Calculated properties

* ZnTe (zinc telluride), (10$\bar{1}$0)-oriented slab, about 11 Å thick, with Se for the outermost Te: WC electron affinity 3.90 eV
* Si$_{2}$CGe [R3m], (11$\bar{2}$0) facet, 6.8 Å film: r2SCAN meta-GGA work function 4.70 eV